Relaxed structures from a DFT study of Cd on Si's site at the perfect screw dislocation in Si (Fd-3m)

They can include metastable forms and reference structures, such as a clean host or a free molecule. Learned potentials proposed many of the starting structures, and made any amorphous part.

The defect in the dipole's cell (CdSi575, charge +2, net moment 0.4 μB), relaxed in r2SCAN:
576
Lattice="20.3435 -18.8596 1.9249 19.8426 18.8596 -1.9245 0 0 15.3992" pbc="T T T"
Si 28.89 9.819 -0.953
Si 13.283 8.963 -0.7
Si 26.659 9.071 -0.732
Si 13.277 6.607 -0.631
Si 15.502 9.769 -0.557
Si 24.409 13.011 -0.575
Si 17.764 5.875 -0.466
Si 24.444 5.923 -0.533
Si 19.982 6.681 -0.454
Si 19.973 9.038 -0.496
Si 22.194 9.843 -0.537
Si 15.501 12.128 -0.524
Si 22.187 12.203 -0.484
Si 17.718 12.931 -0.446
Si 17.791 3.52 -0.324
Si 17.695 15.287 -0.311
Si 19.905 16.103 -0.29
Si 13.568 -0.452 0.046
Si 15.734 0.362 -0.032
Si 32.406 0.428 0.031
Si 39.043 0.385 0.011
Si 19.837 18.455 -0.041
Si 5.59 0.44 0.082
Si 24.65 -3.505 0.388
Si 13.501 -2.81 0.36
Si 5.482 2.784 0.361
Si 34.546 3.504 0.403
Si 26.876 -2.704 0.541
Si 28.866 0.599 0.543
Si 11.315 -3.699 0.646
Si 32.311 2.733 0.572
Si 7.715 3.507 0.609
Si 11.305 -6.018 0.721
Si 7.708 5.881 0.702
Si 29.143 -6.672 0.832
Si 30.019 6.68 0.854
Si 30.02 9.039 0.927
Si 9.052 -6.681 1.046
Si 9.924 6.647 1.047
Si 9.925 9.01 0.964
Si 31.36 -5.904 1.167
Si 27.771 6.006 1.171
Si 12.16 9.755 1.182
Si 25.544 9.853 1.236
Si 31.346 -3.515 1.265
Si 12.202 2.676 1.346
Si 27.752 3.677 1.264
Si 14.41 5.839 1.337
Si 25.542 12.218 1.301
Si 6.76 -2.663 1.379
Si 16.631 6.642 1.435
Si 23.325 6.706 1.4
Si 16.625 8.999 1.383
Si 23.318 9.065 1.371
Si 18.846 9.803 1.428
Si 14.379 12.911 1.389
Si 4.542 -3.485 1.502
Si 33.58 -2.797 1.528
Si 25.571 2.788 1.529
Si 14.424 3.481 1.488
Si 21.105 5.903 1.477
Si 18.837 12.159 1.472
Si 21.054 12.966 1.463
Si 10.282 -0.549 1.604
Si 18.917 2.735 1.632
Si 21.129 3.545 1.609
Si 21.026 15.321 1.606
Si 25.555 0.426 1.83
Si 33.497 -0.451 1.878
Si 16.783 -0.431 1.949
Si 23.373 -0.389 1.899
Si 2.186 0.415 1.908
Si 12.402 0.353 1.882
Si 18.991 0.384 1.895
Si 35.722 0.368 1.939
Si 6.673 -0.339 2.029
Si 19.149 -16.123 2.187
Si 21.363 -15.308 2.206
Si 21.281 -3.539 2.203
Si 16.832 -2.784 2.183
Si 21.343 -12.951 2.336
Si 19.09 -6.696 2.338
Si 21.309 -5.894 2.347
Si 14.618 -3.585 2.289
Si 23.494 -2.729 2.251
Si 35.654 2.711 2.283
Si 4.357 3.572 2.286
Si 16.889 -12.208 2.38
Si 23.563 -12.15 2.41
Si 16.877 -9.85 2.428
Si 23.564 -9.791 2.44
Si 19.1 -9.053 2.384
Si 14.631 -5.94 2.422
Si 14.663 -12.997 2.476
Si 25.791 -6.631 2.509
Si 10.151 -2.771 2.513
Si 12.414 -9.085 2.628
Si 25.784 -8.987 2.576
Si 12.415 -6.736 2.633
Si 28.045 -3.497 2.578
Si 31.155 3.527 2.6
Si 28.027 -5.867 2.698
Si 8.811 2.866 2.655
Si 31.152 5.884 2.718
Si 8.707 0.561 2.933
Si 28.891 9.837 2.905
Si 7.931 -5.863 3.037
Si 28.79 0.617 2.985
Si 11.058 5.844 3.038
Si 32.51 -6.752 3.094
Si 28.903 2.925 3.136
Si 26.66 9.083 3.141
Si 7.942 -3.495 3.157
Si 30.247 -2.762 3.211
Si 11.059 3.478 3.182
Si 13.284 6.624 3.222
Si 26.658 6.726 3.153
Si 13.281 8.984 3.152
Si 24.44 5.932 3.323
Si 15.504 9.776 3.293
Si 22.191 9.837 3.31
Si 15.499 12.134 3.324
Si 24.405 13 3.264
Si 34.708 -3.591 3.448
Si 17.757 5.867 3.382
Si 19.977 6.675 3.393
Si 19.97 9.033 3.352
Si 22.184 12.196 3.363
Si 17.717 12.936 3.405
Si 3.391 -2.718 3.482
Si 15.565 2.697 3.469
Si 17.781 3.51 3.521
Si 24.452 3.575 3.451
Si 17.694 15.292 3.541
Si 36.922 -2.787 3.555
Si 22.244 2.767 3.556
Si 19.904 16.105 3.565
Si 3.237 -0.378 3.822
Si 20.109 -0.403 3.842
Si 36.883 -0.434 3.811
Si 26.748 -0.341 3.752
Si 15.606 0.355 3.826
Si 22.303 0.415 3.81
Si 39.085 0.385 3.846
Si 19.839 18.456 3.838
Si 13.38 -0.457 3.928
Si 5.402 0.435 3.898
Si 32.511 0.374 3.902
Si 22.489 -16.095 4.105
Si 18.032 -15.34 4.147
Si 17.951 -3.567 4.123
Si 20.163 -2.754 4.099
Si 24.638 -3.49 4.238
Si 13.488 -2.801 4.208
Si 30.404 -0.556 4.179
Si 5.469 2.793 4.211
Si 18.007 -12.983 4.285
Si 24.684 -12.933 4.336
Si 20.228 -12.179 4.272
Si 20.22 -9.82 4.311
Si 15.755 -6.719 4.335
Si 22.438 -6.659 4.297
Si 17.974 -5.922 4.257
Si 34.523 3.498 4.268
Si 13.544 -12.224 4.449
Si 15.76 -9.075 4.37
Si 22.443 -9.019 4.351
Si 24.66 -5.853 4.391
Si 26.857 -2.673 4.359
Si 32.301 2.697 4.419
Si 26.908 -12.154 4.506
Si 13.54 -9.873 4.509
Si 26.909 -9.799 4.516
Si 11.255 -3.522 4.46
Si 7.655 3.681 4.495
Si 11.264 -5.896 4.557
Si 7.667 5.999 4.567
Si 29.149 -6.693 4.683
Si 30.015 6.676 4.705
Si 29.139 -9.051 4.76
Si 9.929 9.016 4.813
Si 30.018 9.035 4.774
Si 9.048 -6.66 4.905
Si 9.92 6.659 4.891
Si 31.4 -6.027 5.003
Si 27.79 5.931 5.045
Si 31.413 -3.705 5.071
Si 27.788 3.572 5.147
Si 12.162 9.755 5.052
Si 25.528 9.877 5.088
Si 6.767 -2.695 5.2
Si 12.213 2.647 5.225
Si 14.41 5.828 5.187
Si 16.626 8.997 5.233
Si 23.312 9.068 5.222
Si 25.528 12.23 5.155
Si 14.383 12.907 5.246
Si 4.546 -3.502 5.341
Si 14.433 3.465 5.344
Si 21.098 5.906 5.327
Si 16.631 6.637 5.286
Si 23.315 6.709 5.253
Si 18.848 9.802 5.278
Si 18.84 12.161 5.322
Si 21.059 12.97 5.313
Si 33.594 -2.811 5.379
Si 25.572 2.795 5.382
Si 8.684 0.53 5.455
Si 18.908 2.737 5.48
Si 21.118 3.55 5.459
Si 21.033 15.327 5.456
Si 33.667 -0.454 5.724
Si 6.564 -0.372 5.736
Si 18.976 0.384 5.721
Si 25.641 0.446 5.663
Si 16.784 -0.433 5.751
Si 23.433 -0.374 5.755
Si 2.198 0.413 5.809
Si 35.831 0.363 5.788
Si 12.3 0.323 5.877
Si 19.163 -16.125 6.035
Si 16.825 -2.783 6.025
Si 21.375 -15.314 6.052
Si 14.613 -3.589 6.135
Si 21.286 -3.532 6.057
Si 23.499 -2.718 6.106
Si 35.677 2.704 6.121
Si 4.355 3.571 6.142
Si 21.352 -12.958 6.186
Si 16.886 -12.206 6.234
Si 19.1 -9.049 6.237
Si 19.092 -6.692 6.192
Si 21.311 -5.888 6.199
Si 14.664 -13.005 6.336
Si 23.571 -12.158 6.259
Si 16.878 -9.849 6.281
Si 23.564 -9.801 6.289
Si 14.631 -5.943 6.263
Si 25.79 -9.021 6.419
Si 12.407 -6.722 6.436
Si 25.784 -6.66 6.351
Si 28.007 -3.516 6.392
Si 8.818 2.753 6.362
Si 12.408 -9.078 6.452
Si 28.009 -5.881 6.536
Si 10.161 -2.88 6.506
Si 31.121 3.495 6.451
Si 31.136 5.863 6.565
Si 30.365 -0.592 6.674
Si 10.265 -0.575 6.782
Si 28.888 9.827 6.752
Si 7.915 -5.858 6.896
Si 30.253 -2.903 6.911
Si 11.041 5.841 6.881
Si 32.513 -6.756 6.977
Si 7.912 -3.493 7.036
Si 11.027 3.474 7.004
Si 26.644 6.75 6.971
Si 13.285 8.957 7
Si 26.651 9.093 6.974
Si 28.902 2.79 7.057
Si 13.278 6.602 7.07
Si 15.502 9.768 7.144
Si 24.409 13.009 7.127
Si 17.765 5.875 7.236
Si 24.435 5.934 7.17
Si 19.983 6.68 7.248
Si 19.973 9.038 7.205
Si 22.194 9.843 7.164
Si 15.5 12.128 7.178
Si 22.187 12.203 7.217
Si 34.713 -3.598 7.299
Si 3.407 -2.721 7.328
Si 15.583 2.705 7.33
Si 24.448 3.578 7.301
Si 17.717 12.931 7.256
Si 36.921 -2.788 7.411
Si 22.237 2.769 7.401
Si 17.793 3.52 7.379
Si 17.69 15.287 7.394
Si 19.901 16.102 7.414
Si 32.391 0.321 7.589
Si 22.275 0.416 7.635
Si 3.361 -0.378 7.69
Si 13.573 -0.45 7.747
Si 20.074 -0.402 7.683
Si 26.631 -0.382 7.676
Si 36.891 -0.438 7.689
Si 15.741 0.364 7.67
Si 39.07 0.386 7.713
Si 19.829 18.453 7.676
Si 5.587 0.438 7.785
Si 20.153 -2.754 7.947
Si 28.735 0.56 7.888
Si 22.487 -16.093 7.967
Si 18.042 -15.337 7.992
Si 17.942 -3.563 7.971
Si 18.014 -12.982 8.132
Si 20.231 -12.179 8.118
Si 22.435 -6.666 8.145
Si 17.965 -5.92 8.107
Si 24.635 -3.511 8.083
Si 13.503 -2.808 8.061
Si 5.482 2.783 8.061
Si 34.522 3.474 8.098
Si 24.687 -12.934 8.196
Si 20.222 -9.823 8.159
Si 15.752 -9.077 8.221
Si 22.443 -9.023 8.198
Si 15.745 -6.72 8.186
Si 24.656 -5.869 8.235
Si 26.852 -2.704 8.213
Si 32.304 2.649 8.223
Si 13.526 -12.222 8.297
Si 11.317 -3.696 8.346
Si 7.714 3.505 8.309
Si 26.902 -12.136 8.403
Si 13.524 -9.858 8.355
Si 26.906 -9.787 8.391
Si 11.306 -6.014 8.422
Si 7.707 5.879 8.402
Si 29.145 -6.688 8.524
Si 29.142 -9.049 8.61
Si 30.014 6.679 8.553
Si 30.021 9.037 8.626
Si 9.052 -6.675 8.749
Si 9.922 6.645 8.747
Si 9.924 9.009 8.663
Si 31.371 -5.951 8.851
Si 31.373 -3.595 8.914
Si 27.753 3.695 8.946
Si 27.763 6.014 8.872
Si 12.16 9.745 8.884
Si 25.544 9.856 8.948
Si 12.203 2.678 9.047
Si 14.41 5.841 9.041
Si 25.543 12.22 9.007
Si 6.759 -2.663 9.08
Si 16.632 6.642 9.136
Si 23.324 6.709 9.108
Si 16.625 9 9.085
Si 23.317 9.067 9.075
Si 18.845 9.803 9.13
Si 14.373 12.908 9.092
Si 4.541 -3.487 9.204
Si 33.581 -2.81 9.22
Si 25.571 2.794 9.225
Si 14.424 3.483 9.19
Si 21.106 5.904 9.182
Si 18.836 12.16 9.174
Si 21.053 12.966 9.165
Si 10.284 -0.547 9.304
Si 18.92 2.736 9.338
Si 21.132 3.546 9.318
Si 21.024 15.321 9.309
Si 33.512 -0.461 9.506
Si 25.494 0.433 9.526
Si 23.332 -0.383 9.61
Si 2.18 0.413 9.62
Si 12.405 0.355 9.582
Si 18.994 0.385 9.609
Si 35.72 0.359 9.608
Si 16.786 -0.429 9.656
Si 6.672 -0.339 9.731
Si 19.158 -16.122 9.888
Si 21.367 -15.307 9.906
Si 21.278 -3.541 9.903
Si 16.833 -2.783 9.886
Si 23.487 -2.726 9.946
Si 21.347 -12.952 10.037
Si 19.087 -6.699 10.038
Si 21.306 -5.896 10.046
Si 14.619 -3.585 9.991
Si 35.656 2.702 9.971
Si 4.356 3.57 9.987
Si 16.88 -12.218 10.078
Si 23.564 -12.152 10.109
Si 16.874 -9.859 10.128
Si 23.562 -9.795 10.139
Si 19.096 -9.057 10.083
Si 14.631 -5.94 10.122
Si 14.657 -13.022 10.171
Si 25.784 -6.641 10.202
Si 28.026 -3.52 10.242
Si 10.152 -2.769 10.214
Si 12.414 -9.084 10.327
Si 25.781 -8.994 10.273
Si 12.416 -6.736 10.333
Si 28.778 0.57 10.347
Si 31.157 3.488 10.26
Si 28.018 -5.882 10.383
Si 8.81 2.867 10.355
Si 31.153 5.853 10.402
Si 8.707 0.562 10.633
Si 28.892 9.833 10.605
Si 7.932 -5.861 10.739
Si 11.057 5.847 10.739
Si 32.509 -6.767 10.79
Si 30.251 -2.844 10.812
Si 28.918 2.854 10.77
Si 7.943 -3.493 10.858
Si 11.058 3.48 10.882
Si 13.282 6.629 10.926
Si 26.669 6.711 10.864
Si 13.277 8.99 10.859
Si 26.665 9.072 10.85
Si 24.445 5.93 11.028
Si 15.502 9.777 10.995
Si 22.19 9.837 11.013
Si 15.494 12.134 11.026
Si 24.405 13.001 10.968
Si 17.757 5.868 11.084
Si 19.976 6.675 11.096
Si 19.97 9.033 11.053
Si 22.185 12.196 11.064
Si 17.713 12.937 11.106
Si 34.692 -3.593 11.151
Si 3.389 -2.72 11.185
Si 15.565 2.697 11.171
Si 17.781 3.511 11.224
Si 24.469 3.574 11.154
Si 17.686 15.295 11.242
Si 36.905 -2.788 11.259
Si 22.257 2.766 11.263
Si 19.897 16.105 11.266
Si 26.793 -0.341 11.376
Si 30.38 -0.605 11.482
Si 3.237 -0.379 11.528
Si 36.825 -0.437 11.518
Si 15.607 0.355 11.53
Si 22.315 0.415 11.537
Si 32.481 0.357 11.516
Si 19.822 18.456 11.539
Si 13.38 -0.457 11.63
Si 20.119 -0.401 11.561
Si 5.402 0.436 11.601
Si 39.045 0.38 11.561
Si 22.488 -16.096 11.807
Si 18.028 -15.344 11.844
Si 17.955 -3.567 11.825
Si 20.168 -2.754 11.802
Si 24.642 -3.492 11.926
Si 13.489 -2.801 11.909
Si 5.469 2.794 11.913
Si 18.006 -12.986 11.982
Si 24.684 -12.935 12.037
Si 20.226 -12.181 11.97
Si 20.22 -9.822 12.01
Si 22.442 -9.02 12.05
Si 15.756 -6.722 12.034
Si 22.437 -6.66 11.994
Si 17.975 -5.923 11.958
Si 26.862 -2.671 12.027
Si 34.514 3.488 11.954
Si 13.539 -12.236 12.14
Si 15.758 -9.08 12.068
Si 24.66 -5.856 12.084
Si 32.294 2.677 12.096
Si 26.907 -12.156 12.206
Si 13.539 -9.883 12.206
Si 26.906 -9.801 12.214
Si 11.256 -3.522 12.16
Si 7.655 3.683 12.196
Si 11.265 -5.897 12.257
Si 7.668 6.002 12.268
Si 29.14 -6.691 12.376
Si 30.024 6.656 12.392
Si 29.135 -9.052 12.459
Si 9.927 9.024 12.515
Si 30.02 9.021 12.469
Si 9.049 -6.663 12.606
Si 9.92 6.665 12.592
Si 31.393 -6.036 12.695
Si 31.38 -3.71 12.742
Si 27.818 5.868 12.74
Si 27.836 3.48 12.835
Si 12.156 9.774 12.758
Si 25.532 9.871 12.79
Si 6.769 -2.694 12.9
Si 12.212 2.647 12.924
Si 14.408 5.829 12.888
Si 16.625 8.997 12.933
Si 23.314 9.065 12.923
Si 25.53 12.227 12.856
Si 14.377 12.911 12.948
Si 4.548 -3.501 13.042
Si 14.431 3.466 13.043
Si 21.1 5.905 13.028
Si 16.63 6.638 12.986
Si 23.318 6.707 12.955
Si 18.846 9.803 12.977
Si 18.84 12.162 13.02
Si 21.059 12.97 13.011
Si 33.56 -2.821 13.086
Si 25.6 2.779 13.079
Si 8.686 0.531 13.153
Si 18.912 2.736 13.181
Si 21.124 3.549 13.16
Si 21.035 15.328 13.152
Si 33.521 -0.465 13.43
Si 6.568 -0.371 13.435
Si 18.977 0.384 13.429
Si 25.757 0.438 13.354
Si 16.785 -0.434 13.455
Si 23.511 -0.374 13.463
Si 2.188 0.413 13.51
Si 35.735 0.356 13.51
Si 12.297 0.323 13.576
Si 19.154 -16.127 13.734
Si 16.826 -2.785 13.725
Si 21.369 -15.319 13.752
Si 14.614 -3.591 13.834
Si 21.299 -3.528 13.757
Si 23.519 -2.718 13.805
Si 35.656 2.704 13.819
Si 4.353 3.572 13.843
Si 21.348 -12.962 13.885
Si 16.881 -12.21 13.929
Si 19.1 -9.05 13.935
Si 19.096 -6.691 13.891
Si 21.317 -5.886 13.899
Si 14.66 -13.012 14.029
Si 23.568 -12.162 13.959
Si 16.877 -9.851 13.979
Si 23.56 -9.805 13.988
Si 25.773 -6.668 14.047
Si 14.631 -5.946 13.962
Cd 30.196 -0.485 14.042
Si 12.407 -9.084 14.148
Si 25.787 -9.029 14.119
Si 12.406 -6.727 14.134
Si 27.969 -3.529 14.08
Si 8.819 2.753 14.062
Si 31.145 3.499 14.149
Si 27.999 -5.897 14.238
Si 10.161 -2.881 14.205
Si 31.143 5.867 14.263
Si 10.263 -0.576 14.482
Si 7.915 -5.859 14.595
Si 30.21 -3.018 14.608
Si 11.04 5.842 14.58
Si 32.499 -6.728 14.687
Si 7.913 -3.494 14.735
Si 11.027 3.475 14.703
Si 26.659 6.718 14.657
Si 28.954 2.751 14.8
Si 34.697 -3.594 15.001
Si 3.409 -2.719 15.026
Si 15.581 2.703 15.027
Si 24.462 3.565 14.994
Si 36.908 -2.788 15.113
Si 22.248 2.764 15.098
Si 22.311 0.41 15.327
Si 3.365 -0.376 15.384
Si 20.097 -0.403 15.38
Si 26.79 -0.375 15.4
Si 36.845 -0.438 15.391
Si 20.16 -2.754 15.645
Si 22.483 -16.092 15.666
Si 18.031 -15.343 15.689
Si 17.946 -3.561 15.669
Si 18.006 -12.985 15.829
Si 20.227 -12.182 15.816
Si 22.439 -6.663 15.846
Si 17.968 -5.918 15.806
Si 24.686 -12.931 15.896
Si 20.221 -9.823 15.858
Si 15.754 -9.075 15.919
Si 22.443 -9.022 15.898
Si 15.747 -6.718 15.885
Si 24.664 -5.866 15.937
Si 13.532 -12.219 15.992
Si 26.903 -12.133 16.104
Si 13.525 -9.855 16.053
Si 26.907 -9.781 16.094
Si 29.144 -9.039 16.314
